DFT results

Cd2ZnSe3 (space group I-4m2, No. 119), +2% biaxial strain parallel to (001)
functional: PET-OMat-S (machine-learned potential)
V/N: 28.1 Å³/atom

MgIn2As2 (space group R-3m, No. 166)
functional: DFT (PBE)
V/N: 25.8 Å³/atom

HgZnS2 (space group Cm, No. 8), -3% [010] uniaxial strain
functional: DFT-LDA
V/N: 21.5 Å³/atom

FeCoNi2 (space group Pmma, No. 51)
functional: DFT (PBEsol)
V/N: 10.6 Å³/atom